Computed values

TASK run on oxygen vacancy near the interface of germanium (001) with GeO₂, distance to interface 2 = 2.5 Å, in a-GeO₂, Ge coordination number 2 (remark: one site in one model; shallow levels aren't counted) finished: stable charge across the gap of Ge = 0.00 e
hybrid DFT (HSE06) run on near-interface Ge DB (three Ge back bonds) with extra H in HfO₂/Ge(001), 0.4 Å beneath the top (001) surface of Ge in contact with HfO₂, interface 1 (remark: one site in one model; shallow levels aren't counted; a lower structure may be missing) finished: stable charge across the gap of Ge = 0.00 e
hybrid DFT (HSE06) run on Ge dangling bond (backed by two Ge and one O) with P in place of the Ge near the interface of Al2O3 on Ge(001), 0.8 Å beneath the top (001) surface of Ge in contact with Al₂O₃, interface 1 (remark: one site in one model; shallow levels aren't counted) finished: stable charge across the gap of Ge = 0.00 e